DFT results

PET-OMat-S (machine-learned potential) run on monoclinic In3Ga4N6As [Cm, #8] finished: formation energy = -0.2 eV per atom